Calculated properties

Cl-terminated Si(100)-(2×1) (one Cl per dimer atom), etch step (*Ge)2(*GeCl)SiCl + HCl(g) → (*Ge)(*GeCl)SiCl2 + *GeH (HCl breaking the Si-Ge back bond; Ge in place of three of the site's Si neighbours), 1.18 nm² surface cell
functional: transition-state theory on HSE06-D3(BJ)//r²SCAN+rVV10
remark: r2SCAN+rVV10 missed its lab check on barriers; a higher saddle may lie on the way
common logarithm of the rate in s⁻¹ per empty site for crossing the barrier from the gas at 1 Torr and 25 °C: -24.0
common logarithm of the rate in s⁻¹ per empty site for crossing the barrier from the gas at 1 Torr and 250 °C: -12.5
common logarithm of the rate in s⁻¹ per empty site for crossing the barrier from the gas at 1 Torr and 600 °C: -6.2
base-10 logarithm of the first-order rate constant in s⁻¹ for reaction of the adsorbed reactant at 25 °C: -18.0
base-10 logarithm of the first-order rate constant in s⁻¹ for reaction of the adsorbed reactant at 250 °C: -5.5